r²SCAN-D4/SMD//B3LYP-D4 gives the aqueous cleavage of the Si-Si bond of SiH(OH)-SiH2 in the ring SiH(OH)(SiH2)4 (a cluster model of amorphous silicon) by HF2⁻ (associative attack at 1 molar etchant, with 3 more water molecules included explicitly) (remark: this method missed its lab check) a Gibbs energy of activation at 25 °C taken as the largest increase from the reactants or any preceding minimum of 49.0 kJ/mol and a log10 of the per-bond transition state theory rate in s⁻¹ at 25 °C in 1 M etchant of 4.2.
r²SCAN-D4//ωB97X-D3(BJ) gives the gas-phase dissociation ZrCl2(OMe)2 → ZrCl(OMe)2 + Cl (remark: not checked against measurements) a BDE at 0 K of 5.10 eV.
BEEF-vdW + harmonic transition-state theory on rescaled rev-vdW-DF2 geometries and vibrations gives inward hopping of H at the Rh (111) facet (H at 1.8 at./nm², from its strongest binding site up to 2.15 Å under the surface to its strongest 2.15 to 4.3 Å under it, uncorrected for tunneling) a log10 k (k in s⁻¹) at 200 °C of 6.6, a log10 k (k in s⁻¹) at 300 °C of 7.8 and a log10 k (k in s⁻¹) at 400 °C of 8.5.
r²SCAN on r²SCAN+rVV10 geometries gives a (10$\bar{1}$0) slab in vacuum with 6 cation layers cleaved from bulk wurtzite GaN (space group P6_3mc) (under -2% biaxial strain, clean surfaces) (remark: not checked against measurements) a surface formation energy (mean of both faces, relative to the equally strained crystal) of 2.01 J/m^2, an energy relative to the bulk wurtzite (P63mc) phase without strain of 359.0 meV per cation, an energy of the equally strained crystal that it was cut from relative to the bulk wurtzite (P63mc) phase without strain of 27.1 meV per cation and an absolute vacuum-level difference between the two surfaces of 0.00 eV.
harmonic transition-state theory on optB88-vdW//rev-vdW-DF2 gives the surface reaction CHCO_ads → CCO_ads + H_ads on single-crystal Cu(111) (remark: the same calculation in rev-vdW-DF2 missed its lab check on barriers) a log10 k$_f$(200 °C) in s⁻¹ of 3.8, a log10 k$_f$(300 °C) in s⁻¹ of 5.4, a log10 k$_f$(400 °C) in s⁻¹ of 6.5 and a lg(k$_{rev}$/s⁻¹) at 300 °C, site-normalised, unit coverages of 5.4.
DFT-PBEsol gives the band of the Si-O stretch of OH bonded to Si (mixed with the motion of the slab's own bonds; 3 modes per cell) on amorphous SiO$_2$ surface model (OH coverage = 4.1 nm⁻²) (cell area 1.5 nm²) (remark: not checked against measurements; one small patch, and a learned potential made the glass; rough, from few k-points) an absolute IR intensity A per cell (E ∥ surface, both directions summed) of 690 km/mol.
DFT (r2SCAN) predicts that Y-substituted wurtzite Al$_{0.75}$Sc$_{0.25}$N (12.5% cation-site substitution) (σ = 0, monodomain, single SQS configuration, Al$_{30}$Sc$_{12}$Y$_6$N$_{48}$) (remark: not checked against measurements) has a piezoelectric coefficient e$_{33}$ of 2.49 C/m², a piezoelectric coefficient e$_{31}$ of -0.74 C/m², a piezoelectric coefficient e$_{15}$ of -0.27 C/m² and a piezoelectric stress constant e$_{31}$,f of a clamped thin film of -2.26 C/m².
r²SCAN molecular dynamics predicts that the recoil ejection of F from the surface of Cl-terminated Si(100)-(2×1) (initially one Cl per dimer atom) with 3.4 Cl atoms per nm² replaced by F (F bonded to 1 surface Si atom and 0.42 Å lower than the highest atom, initial velocity along the outward normal, 1.18 nm² supercell, T = 0 K) (remark: not checked against measurements) has an outward kinetic energy of the emitted fluorine atom far from the surface, estimated for a recoil of 6.889 eV of 0.22 eV and an outward kinetic energy of the emitted fluorine atom far from the surface, estimated for a recoil of 8.351 eV of 1.94 eV.
detailed balance with unit sticking on rev-vdW-DF2 predicts that the Co(0001) slab with adsorbed Al(acac)(CH$_3$)$_2$ (acac: acetylacetonate) (remark: this method missed its lab check on binding energies) has a log₁₀ of the desorption rate coefficient in s⁻¹ at 200 °C of 6.6, a log₁₀ of the desorption rate coefficient in s⁻¹ at 300 °C of 8.9 and a log₁₀ of the desorption rate coefficient in s⁻¹ at 400 °C of 10.6.
scalar-relativistic CCSD(T) predicts that the isolated neutral Be–Ru diatomic system (collision treated classically, repulsive wall only, lowest state found, as a function of relative translational energy) (remark: not checked against measurements) has a σ$_m$ at 100 eV of 2.14 Å², a σ$_m$ at 300 eV of 1.19 Å², a σ$_m$ at 1000 eV of 0.534 Å² and a σ$_m$ at 3000 eV of 0.223 Å².
DFT (r2SCAN) predicts that self-localized holes in the peroxide configuration (q = +2) in an amorphous In-Ga-O network with 3 In to every 1 Ga (localized within a few Å of an O site at the valence band maximum, originally coordinated by three In at 2.03, 2.05 and 2.21 Å) (remark: a learned potential made the glass; not checked against measurements, and a related check on crystals missed; one site in one model) has a (+2/0) defect level below the bottom of the conduction band of 1.06 eV and a (+2/0) defect level above the top of the valence band of 0.22 eV.
HSE06-D3(BJ)//r²SCAN+rVV10 predicts that the reaction N-H* + RuO4 → N-RuO3(OH)* on amorphous Si3N4 with 4.3 F and 4.3 NH per nm² (1.16 nm² cell) (remark: not checked against measurements; a structure isn't fully relaxed; its edge-sharing tetrahedra may be unusually reactive; one patch of a glass that a learned potential made; the slab has a lower form) has a ΔE$_{rxn}$ (separated reactants → adsorbed products) of 0.71 eV.
r²SCAN+rVV10 gives a single Ir adatom on Ir(111) with a 3:1 Ir:Ge mixed surface layer (remark: the adatom is metastable, as it's lower once it enters or rearranges the surface; the adatom is partly embedded, or the surface buckles under it; the added element's arrangement is assumed) an energy change for site exchange with a surface atom of -2.245 eV.
ωB97M-V//ωB97X-D3(BJ) predicts that the gas-phase dissociation Ga(PH3) → Ga + PH3 (remark: not checked against measurements) has a BDE at 0 K of 0.14 eV.
hybrid DFT (HSE06) gives V_C near the interface of SiO$_2$ on the polar faces of 4H-SiC (SiO$_2$ on silicon-face (0001) 4H-SiC, site in the SiC 6.4 Å away from interface 1, with 4 nearest-neighbour Si) (remark: one site in one model; this method missed its lab check; includes rebonding) a vertical (0 → -1) level relative to the valence band maximum of 4H-SiC of 3.26 eV, a relaxation energy after the vertical transition from charge 0 to -1 of 0.56 eV, a vertical (-1 → 0) level relative to the valence band maximum of 4H-SiC of 1.98 eV, a relaxation energy after the vertical transition from charge -1 to 0 of 0.72 eV and a 1D configuration coordinate offset ΔQ, charge states 0/-1 of 2.2 amu^½ Å.
rev-vdW-DF2 predicts that COOH adsorbed on the Si-terminated (112) surface of tetragonal MoSi$_2$ has an adsorbate net charge from Bader charge analysis of -0.84 e, an adsorbate-induced work function change, one adsorbate per 1.24 nm² of 0.14 eV and a highest unscaled harmonic adsorbate frequency ω$_{max}$ of 3035 cm-1.
r²SCAN + Landauer transport gives W substituted for Si at the (011) twin boundary in TiSi$_2$ (C54 structure) (areal solute density 3.53 atoms/nm², lattice parameters ordered a < b < c) (remark: this method missed its lab check on pure metals' clean boundaries; may not be converged) a change in specific resistance relative to the clean grain boundary of 0.829 fΩ m², a specific resistance of 1.66 fΩ m², an average electron reflection coefficient of 50.3 % and a G/A (Landauer) of 0.3039 ×10¹⁵ S/m².
PBE0-D3(BJ)//ωB97X-D3(BJ) predicts that the gas-phase dissociative ionization e⁻ + ScF3 → ScF2⁺ + F + 2 e⁻ (remark: not checked against measurements) has an E$_{th}$ (thermochemical, 0 K) of 13.66 eV.
B2GP-PLYP-D3(BJ)//ωB97X-D3(BJ) gives dissociative electron attachment to gas-phase CF$_3$O yielding COF$_2$⁻ + F (parent molecule: trifluoromethoxy radical) (remark: not checked against measurements) an E$_{th}$ (thermochemical, 0 K) of 0.90 eV.
B2GP-PLYP-D3(BJ)//ωB97X-D3(BJ) predicts that the gas-phase ion-pair formation e⁻ + SiHBrI → SiBrI⁺ + H⁻ + e⁻ (remark: not checked against measurements) has an E$_{th}$ (thermochemical, 0 K) of 10.38 eV.
LAK on r²SCAN geometries gives an In atom (bonded to 5 O; 3.15 Å from the defect) at an O vacancy holding one H (charge +1; as H on metal; the missing O was bonded to 3 In; nearest metals In at 2.1 Å, In at 2.3 Å, In at 3.1 Å, In at 3.7 Å and In at 3.9 Å) in am-In$_2$O$_3$ (remark: such values missed their lab check, which had only other elements; a learned potential made the glass; includes a lasting rearrangement of the glass) a ¹¹⁵In NMR quadrupolar coupling parameter C_Q of 325 MHz.
DFT (r2SCAN) gives a suspended (0001)-oriented film, 0.64 nm in thickness, of hexagonal Ru (P6$_3$/mmc, #194) (3-monolayer film, J ∥ [1$\bar{1}$00], 300 K) (remark: not checked against measurements) a G$_{ball}$/W (ΔE$_F$ = -0.2 eV) of 11.2 G₀/nm, a G$_{ball}$/W (ΔE$_F$ = -0.1 eV) of 12.0 G₀/nm, a G$_{ball}$/W (ΔE$_F$ = +0.1 eV) of 13.4 G₀/nm and a G$_{ball}$/W (ΔE$_F$ = +0.2 eV) of 13.8 G₀/nm.
r²SCAN+rVV10 predicts that HF adsorbed on clean tetragonal W$_2$N(001) (β-Mo$_2$N type) (coverage 0.68 per nm², reacted: split into F (on W) and H (on W), 1 F-H bond opened) (remark: this method missed its lab check; the surface is metastable, as it has a lower form; other products may be lower) has a reactive adsorption energy E$_{ads}$ vs. gas-phase adsorbate (more negative = stronger binding) of -2.70 eV.
RPBE//PBE0-D3(BJ) gives the gas-phase reaction cyclo[CH(CH3)CH2CH2CH2CH2CH2] → cyclo[C(CH3)CH2CH2CH2CH2CH2] + H (remark: not checked against measurements) a molar enthalpy of reaction at 298 K of 366.3 kJ/mol.